We ran GGA-PBEsol on WRh5Al4 (space group P4/mmm, #123) and found that its heat of formation is -0.89 eV atom⁻¹. When Ti3Pt4 (space group I4/mmm, #139) is calculated with HSEsol, the D(E) averaged from about 0.2 eV below to about 0.2 eV above EF is 0.490 states/eV per atom. We ran PET-OMAD-S (machine-learned potential) on orthorhombic nickel monosilicide (space group Pnma, #62) and found that its min. optical phonon freq. at Γ (imag. as negative) is 153.4 cm^-1. When BaCu2HfS4 (space group I222, #23) (+2.4% uniaxial deformation along [100]) is calculated with r²SCAN, the calculated minimum direct band gap is 1.722 eV. We ran vdW-DF-C09 on Ti3S3Se2Te (space group R3, #146) and found that its calculated bandgap is 0.00 eV. We ran HISS on BaSc2O2 (space group I4/mmm, #139) (remark: without LO-TO splitting) and found that its top zone-centre optical mode is 566 cm^-1. We ran PET-MAD-S 1.6 (machine-learned potential) on TiSn3C4 (space group P3m1, #156) and found that its bulk elastic modulus is 145 GPa. We ran DD-r2SCANH on potassium hexafluoroniobate (KNbF6) (space group Fm-3m, #225) and found that its calculated bandgap is 12.65 eV. We ran MACE-MPA-0 (machine-learned potential) on ZnIn2GeO6 (space group R3, #146) and found that its volume is 11.7 Å³ per atom. We ran HSE06+D3 on CaMgAsCl (space group R-3m, #166) and found that its calculated minimum direct band gap is 3.358 eV. When Co2AlSi2 (space group P-3m1, #164) (+1.5% (10-10) biaxial strain) is calculated with PET-OMat-S (machine-learned potential) (remark: without LO-TO splitting), the top zone-centre optical mode is 394 cm^-1. When Zn3TeO2 (space group Cmc21) is calculated with r²SCAN, the directionally averaged hole effective mass (harmonic mean) is 0.744 m_e, the largest normal-mode wavenumber at the simulation cell's Brillouin-zone center is 476.3 cm^-1 and the mixing energy relative to ZnO and ZnTe in the P63mc structure is 151.1 meV per atom. We ran HSE06+D3(BJ) on Ga7AlS8 (space group P3m1, #156) (-1% uniaxial deformation along [11-20]) and found that its volume is 20.7 Å³ per atom. We ran HSE on L10 AuCu (+1% uniaxial deformation along [100]) (remark: without LO-TO splitting) and found that its top zone-centre optical mode is 183 cm^-1. We ran GGA-PBEsol on TiAl4 (space group I4/mmm) and found that its calculated density is 3.225 g cm⁻³, its avg. NN distance rNN is 2.793 angstrom, its unit-cell edge length a is 2.793 angstrom, its c lattice constant is 20.57 angstrom and its Ti-site bond length averaged over the 12 nearest neighbours is 2.805 angstrom. We ran r²SCAN on BeAuVO4 (space group I-4, #82) (in the BeAgVO4 lattice) and found that its min. optical phonon freq. at Γ (imag. as negative) is -66.02 cm^-1, its mean clamped-ion dielectric constant is 5.292 and its isotropically averaged refractive index n(λ → ∞) is 2.300. We ran GGA-PBEsol on Ca3Zn (space group Pm-3m, #221) and found that its volume is 31.0 Å³ per atom. We ran r²SCAN on NaLi3Sr2Te4 (space group Cm, #8) and found that its mean distance between the Te site and its first-shell neighbors is 3.071 angstrom. When BaSiP2O8 (space group C2/m, #12) (-2% uniaxial deformation along [010]) is calculated with GGA-PBEsol, the static k value is 8.5. We ran LAK on AcLaTl2Se2S2 (space group P2/m, #10) (remark: doubtful: it includes the strain energy of another functional's geometry) and found that its heat of formation is -1.75 eV atom⁻¹. We ran DFT-LDA on Cd5OSe4 (space group I-4m2, #119) (remark: doubtful: it includes the strain energy of another functional's geometry) and found that its heat of formation is -0.61 eV atom⁻¹. When Ta6W4CuRh (space group I4/mmm) is calculated with r2SCAN+D3(BJ)-ATM, the D(E) averaged from about 0.4 eV below to about 0.4 eV above EF is 0.690 states/eV per atom and the mixing energy relative to Ta3W2Cu and Ta3W2Rh in the P4/mmm structure is 5.482 meV per atom. When ZrTiPd (space group Cmcm) is calculated with TM, the heat of formation is -0.40 eV atom⁻¹. When Li2Al2TeSe3 (space group C2) is calculated with GGA-PBEsol, the mean clamped-ion dielectric constant is 5.479 and the isotropically averaged refractive index n(λ → ∞) is 2.341.